{"formula": "As₂Se₃ (arsenic selenide)", "case": "neutral selenium antisite on the arsenic site (6-fold site) in a sheet, 30-atom cell", "xc": "PW91", "work function [eV]": 4.2}